| compound | symmetry | theory | result |
|---|---|---|---|
| tetragonal BBeLi₄Pt₄ | P4/m | DFT-r2SCAN | net magnetic moment μ 0.0 μB per atom |
| orthorhombic CsGe₄PtRb₂ | Pmmn | r²SCAN+rVV10, from the Fermi surface | average plasma frequency 2.89 eV |